Calculated properties

We ran r2SCAN on Sr4Pd4Si (P42/n) and found that its nearest-neighbour bond length d(Pd–Si) is 2.33 Å and its nearest-neighbour bond length d(Sr–Pd) is 3.11 Å.
When MgNbIr₂ (P4/mmm) is calculated with r2SCAN, the nearest-neighbour bond length d(Nb–Ir) is 2.72 Å and the nearest-neighbour bond length d(Mg–Ir) is 2.75 Å.
When Cs₂MoIO₄F₅ (Cmc2₁) is calculated with r2SCAN, the nearest-neighbour bond length d(Mo–O) is 1.71 Å, the nearest-neighbour bond length d(I–O) is 1.77 Å, the nearest-neighbour bond length d(Mo–F) is 1.90 Å, the nearest-neighbour bond length d(I–F) is 1.99 Å and the nearest-neighbour bond length d(Cs–F) is 3.00 Å.
When ZrPdIn₅ (P4/mmm) is calculated with r2SCAN, the nearest-neighbour bond length d(Pd–In) is 2.77 Å, the distance between nearest indium atoms is 3.01 Å and the nearest-neighbour bond length d(Zr–In) is 3.12 Å.
We ran r2SCAN on Hf2Co3Zn (R-3m) and found that its distance between nearest cobalt atoms is 2.44 Å, its nearest-neighbour bond length d(Co–Zn) is 2.51 Å and its nearest-neighbour bond length d(Hf–Co) is 2.85 Å.
We ran r2SCAN on Ca2IrCu (P4/mmm) and found that its nearest-neighbour bond length d(Ca–Ir) is 2.93 Å and its nearest-neighbour bond length d(Ca–Cu) is 3.07 Å.
When Mg₂Rh₃Te (P3̄m1) is calculated with r2SCAN, the nearest-neighbour bond length d(Mg–Rh) is 2.67 Å and the nearest-neighbour bond length d(Rh–Te) is 2.70 Å.
We ran r2SCAN on Ti3SnCN (P-3m1) and found that its nearest-neighbour bond length d(Ti–C) is 2.09 Å, its nearest-neighbour bond length d(Ti–N) is 2.09 Å and its nearest-neighbour bond length d(Ti–Sn) is 2.93 Å.
When Ag₂ClF₂ (Fddd) is calculated with r2SCAN, the nearest-neighbour bond length d(Ag–F) is 2.22 Å and the nearest-neighbour bond length d(Ag–Cl) is 2.48 Å.
We ran r2SCAN on MgAuO₂ (P1̄) and found that its nearest-neighbour bond length d(Au–O) is 2.01 Å and its nearest-neighbour bond length d(Mg–O) is 2.04 Å.
When KTi₅Se₈ (C2/m) is calculated with r2SCAN, the nearest-neighbour bond length d(Ti–Se) is 2.51 Å and the nearest-neighbour bond length d(K–Se) is 3.48 Å.
We ran r2SCAN on V₂Ru₅Ir (Cm) and found that its nearest-neighbour bond length d(V–Ru) is 2.59 Å and its nearest-neighbour bond length d(V–Ir) is 2.63 Å.
When CaMg2Au6 (Immm) is calculated with r2SCAN, the distance between nearest gold atoms is 2.68 Å, the nearest-neighbour bond length d(Mg–Au) is 2.87 Å and the nearest-neighbour bond length d(Ca–Au) is 3.00 Å.
When VMn₃P₄ (Pm) is calculated with r2SCAN, the nearest-neighbour bond length d(Mn–P) is 2.32 Å and the nearest-neighbour bond length d(V–P) is 2.36 Å.
We ran r²SCAN+rVV10 on MgSe (Pm-3n) and found that its nearest-neighbour bond length d(Mg–Se) is 2.57 Å.
When TiFe4Pt (F-43m) is calculated with r2SCAN, the distance between nearest iron atoms is 2.39 Å, the nearest-neighbour bond length d(Fe–Pt) is 2.81 Å and the nearest-neighbour bond length d(Ti–Fe) is 2.81 Å.